Computed values

crystal; space group; theory; remark; result
CoNiP; P4/nmm; DFT-HSE06; -; calculated band gap 0.0 eV
Ti4CuTe8; F-43m; mBEEF; doubtful: it includes the strain energy of another functional's geometry; energy of formation -0.7 eV/atom
W3S2; I4/mmm; DFT-HSE06; doubtful: it includes the strain energy of another functional's geometry; energy of formation 0.0 eV/atom
Ba3N2; P-3m1; r2SCAN+D3(BJ)-ATM; -; calculated band gap 0.0 eV